Calculated properties

compound  space group  theory  remark  result
K2NiF4-type Rb2MnF4  -  r2SCAN+rVV10  not the ground state  magnetic moment 0.71 μB/atom
Ba2HfS2Te2  I4/mmm  DFT-r2SCAN  -  theoretical smallest direct gap 0.519 eV